- indium(III) arsenide, substitutional tin impurity at the arsenic site, q = +1, 2 unpaired spins: HSE06 (partly with r2SCAN force constants) + T-matrix (remark: not checked against measurements; the defect's scattering is probably a little low; a charged defect's resonance can depend on the cell's size; leaves out scattering by the defect's spin or reorientation; rough, as its electronic state depends on the k-points) first (lowest) phonon-scattering resonance frequency, from phase shifts, whether sharp or broad 1.5 THz
- A-type lanthanum(III) oxide, substitutional germanium impurity at the lanthanum site, total spin moment of 0 μB in the +1 charge state and 1 μB in the 0 charge state: r2SCAN (remark: one charge is never the lowest (negative U); this method missed its lab check) transition level ε(+/0) measured from the VBM 3.18 eV, transition level ε(+/0) measured down from the CBM 1.05 eV